With PBEsol, we obtain for LaNi2 (Fd-3m) (same cell size and shape as HfNi2) a magnetic moment of 0.00 μB per atom.
With PET-OMat-S (machine-learned potential), we obtain for SrHfCO (R3m) ((0001) biaxial strain, ε = -1.6%) a volume of 14.8 Å³ per atom.
With MACE-MPA-0 (machine-learned potential), we obtain for HfCoPdSi2 (I-4m2) (remark: without LO-TO splitting) a highest zone-center phonon of 492 cm⁻¹.
Calculations on Nb3WO8 (Cmmm) ((010) biaxial strain, ε = +1%) with r2SCAN yield a longest distance from Nb to its first shell of neighbours of 2.128 Å and a strain normal to the (010) plane of -0.392 %.
With optB88-vdW, we obtain for Mg4PCl5 (P-62m) a calculated smallest direct gap of 2.803 eV.
Calculations on LiMn2S4 (Fd-3m) (-2.25% uniaxial deformation along [110]) with SevenNet-0 (machine-learned potential) yield an energy relative to the unstrained cell of 1.362 meV/atom and a uniaxial stress, positive in tension of -1.131 GPa.
Calculations on MnSnSe3 (R3) (ε = +2% along [0001], all other strain components zero) with WC yield a magnetic moment of 0.70 μB per atom.
With r2SCAN, we obtain for AlB2-type NbB2 (P6/mmm) (+1% uniaxial deformation along [1-100]) a lattice constant a of 3.124 Å, a lattice constant c of 3.310 Å, a density of 6.833 g/cm³, a mean distance to the nearest neighbour of 2.009 Å, a shortest distance from B to its first shell of neighbours of 1.793 Å and a longest distance from B to its first shell of neighbours of 1.810 Å. Experiment gives unstrained NbB2 (hexagonal, P6/mmm) a = 3.102, c = 3.285 Å. Experiment gives unstrained NbB2 (ε, hexagonal, P6/mmm) a density of 7 g/cm³ (theoretical density).